* Rb<sub>2</sub>BaHg<sub>2</sub>S<sub>4</sub> (C2/m, No. 12): r2SCAN+rVV10 m<sub>e</sub>* (DOS) 0.29 m0, effective conduction band density of states (300 K) 4e+18 per cm³, energy offset of the second conduction band from the first 0.59 eV, hole effective mass m<sub>h</sub>* 1.5 m0, density of states effective mass of holes 5.9 m0, effective density of states at the valence band edge at 300 K 3.6e+20 per cm³
* MnBr<sub>2</sub>Cl<sub>2</sub> (C2/c, No. 15): r2SCAN+U+rVV10 m<sub>e</sub>* (DOS) 6.2 m0, effective conduction band density of states (300 K) 3.9e+20 per cm³, energy difference from the first conduction band to the next with the same spin 0.29 eV, hole effective mass m<sub>h</sub>* 0.12 m0, density of states effective mass of holes 1.8 m0, effective density of states at the valence band edge at 300 K 6.1e+19 per cm³
* KSbTeSe (P3m1, No. 156): r2SCAN+rVV10 m<sub>e</sub>* (DOS) 0.24 m0, effective conduction band density of states (300 K) 2.9e+18 per cm³, energy offset of the second conduction band from the first 0.91 eV, hole effective mass m<sub>h</sub>* 0.86 m0, density of states effective mass of holes 4.0 m0, effective density of states at the valence band edge at 300 K 2e+20 per cm³
* GeH3SCl3 (Cm): r2SCAN+rVV10 m<sub>e</sub>* (DOS) 1.4 m0, effective conduction band density of states (300 K) 4.3e+19 per cm³, energy offset of the second conduction band from the first 0.00 eV, hole effective mass m<sub>h</sub>* 0.31 m0, density of states effective mass of holes 0.30 m0, effective density of states at the valence band edge at 300 K 4.2e+18 per cm³